First-principles data

formula; space group; case; theory; remark; result
Bi2Mg4O9; P-3c1; native O interstitial (O_i); r2SCAN with HSE06 band edges; -; "ε(+2/+1) − Ev 0.64 eV; Ec − ε(+2/+1) 2.21 eV; ε(+1/0) − Ev 1.29 eV; Ec − ε(+1/0) 1.56 eV"
alpha-Al2O3; R-3c; Fe-for-Al substitution (Fe_Al); r2SCAN with HSE06 band edges; -; "ε(-1/-2) − Ev 7.48 eV; Ec − ε(-1/-2) 0.61 eV"
Ce3AlTiS7; P63; (10-11) surface, ending in AlS over half a plane of S, half a plane of S and Ce and, on the other side, ending in half a plane of S over half a plane of S and Ti; r²SCAN; -; "average surface energy 0.78 J/m²; half the trace of the mean surface stress tensor (tensile positive) 0.4 N/m"
BiMgO5V; P2_1/c; (10-2) facet, terminated by half a layer of O over half a layer of O and Mg, from the bulk band edges; r²SCAN; -; conduction band minimum below the vacuum level 4.26 eV
NTi4Zr; C2/c; (001) facet, terminated by half a layer of Zr over Ti; r²SCAN; -; scalar surface stress ½ Tr f (positive if tensile) 1.6 N/m
beta-Ga2O3; -; F-Zn pair (F_O–Zn_Ga); PBE0; -; ε(+1/0) − Ev 0.92 eV
CsOH·3H2O; P2_1/c; Ba-for-Cs substitution (Ba_Cs); r2SCAN+rVV10 with HSE06 band edges; -; "zero-phonon energy for hole capture at a centre of charge 0 6.04 eV; lattice relaxation energy for hole capture by the 0 charge state 1.57 eV; average vibrational quantum for hole capture by a center of charge 0 106 meV; classical energy barrier for hole capture by multiphonon emission at charge 0 3.20 eV; vertical emission energy for radiative hole capture by the 0 state 4.48 eV; PL band width W(300 K) for hole capture by the 0 state 0.97 eV"
GeNbNi; Pnma; (210) facet, terminated by Ge over Nb; r²SCAN; -; specific surface energy 1.97 J/m²
O4PbU; Pbcm; H interstitial (H_i); r2SCAN with HSE06 band edges; -; "no. of unpaired electrons for defect charge +1 0.00; no. of unpaired electrons for defect charge 0 1"
H-BLaO3; P2_1/m; Be-for-B substitution (Be_B), in the growth that favours it most; r2SCAN with HSE06 band edges; -; "formation energy E_f of the defect with charge +1 for a Fermi level at the top of the valence band 1.50 eV; formation energy E_f of the defect with charge 0 for a Fermi level at the top of the valence band 1.86 eV; formation energy E_f of the defect with charge -1 for a Fermi level at the top of the valence band 2.88 eV"
PSSe3Y; P-1; Mg-for-Y substitution (Mg_Y); r2SCAN+rVV10 with HSE06 band edges; further charges may be stable; "ε(0/-1) − Ev 0.85 eV; Ec − ε(0/-1) 1.29 eV"
rock-salt SSc; -; (111) facet, terminated by half a layer of S over Sc; r²SCAN; -; work function Φ 4.61 eV
Ba2P2S6; P2_1/c; (100) facet, terminated by S over S and Ba, from the bulk band edges; r2SCAN+rVV10; -; conduction band minimum below the vacuum level 2.28 eV
layered LiNbO2; -; C-for-O substitution (C_O), in the growth that favours it most; r2SCAN with HSE06 band edges; -; formation energy E_f of the defect with charge -2 for a Fermi level at the top of the valence band 4.15 eV
AlCuSe4Sn; I-4; antisite Sn on the Cu sublattice (Sn_Cu), in the growth that favours it most; r2SCAN+rVV10 with HSE06 band edges; further charges may be stable; "formation energy E_f of the defect with charge +3 for a Fermi level at the top of the valence band 0.26 eV; formation energy E_f of the defect with charge +2 for a Fermi level at the top of the valence band 0.47 eV; formation energy E_f of the defect with charge +1 for a Fermi level at the top of the valence band 0.88 eV; formation energy E_f of the defect with charge 0 for a Fermi level at the top of the valence band 2.44 eV"
TlAlGeS3; P21/m; N on S's site, site 2e at 0.64 0.25 0.4, in the growth that favours it most; r2SCAN with HSE06 band edges; -; "formation energy E_f of the defect with charge 0 for a Fermi level at the top of the valence band 1.77 eV; formation energy E_f of the defect with charge -1 for a Fermi level at the top of the valence band 1.78 eV"
MgO5Te2; Pbcn; (001) facet, terminated by Te over O, from the bulk band edges; HSE06; -; ionisation energy 5.08 eV
AlGaS4Sr; P4/nbm; Si-for-Al substitution (Si_Al); r2SCAN with HSE06 band edges; further charges may be stable; "no. of unpaired electrons for defect charge +1 0.00; no. of unpaired electrons for defect charge 0 1"
ordered In0.5Al0.5P; P-4m2; (100) facet, terminated by InP over AlP, from the bulk band edges; HSE06; -; conduction band minimum below the vacuum level 3.44 eV
ZnWO4; P2/c; (011) surface, ending in O over Zn, from the bulk band edges; r²SCAN; -; ionisation energy 7.01 eV
CaIn2S4; Cccm; In vacancy, in the growth that favours it most; r2SCAN with HSE06 band edges; -; "formation energy E_f of the defect with charge +3 for a Fermi level at the top of the valence band -0.49 eV; formation energy E_f of the defect with charge +2 for a Fermi level at the top of the valence band -0.20 eV; formation energy E_f of the defect with charge +1 for a Fermi level at the top of the valence band 0.66 eV; formation energy E_f of the defect with charge 0 for a Fermi level at the top of the valence band 2.62 eV; formation energy E_f of the defect with charge -1 for a Fermi level at the top of the valence band 3.66 eV; formation energy E_f of the defect with charge -2 for a Fermi level at the top of the valence band 5.18 eV"
wurtzite AlN; P63mc; Ge on Al's site next to Sc on Al's site; HSE06; -; "ε(+1/-1) − Ev 4.61 eV; Ec − ε(+1/-1) 0.99 eV"
Ba2Sb2Zn; Ibam; antisite Zn on the Ba sublattice (Zn_Ba), in the growth that favours it most; r2SCAN+rVV10 with HSE06 band edges; -; formation energy ΔEf with the Fermi level at the center of the bandgap 1.76 eV
AgCdInSe3; Cm; F on Se's site, site 2a at 0.5 0 0.25, in the growth that favours it most; r2SCAN+rVV10 with HSE06 band edges; -; "formation energy E_f of the defect with charge +1 for a Fermi level at the top of the valence band 0.71 eV; formation energy E_f of the defect with charge 0 for a Fermi level at the top of the valence band 1.44 eV; formation energy E_f of the defect with charge -1 for a Fermi level at the top of the valence band 2.59 eV"